First-principles data

When zinc-blende BP is calculated with GFN1-xTB (tight binding), the GH is 135.0 GPa, the E_VRH is 317.3 GPa, the C11 is 304.5 GPa, the C12 is 92.03 GPa, the C44 is 158.4 GPa and the VRH Poisson's ratio is 0.175. As measured, BP (F-43m) has a shear modulus of 136 GPa, a Young's modulus of 324 GPa, a C11 of 315 GPa (zincblende), a C12 of 100 GPa (293 K), a C44 of 160 GPa (zincblende, 298 K, Brillouin scattering) and a Poisson's ratio of 0.19.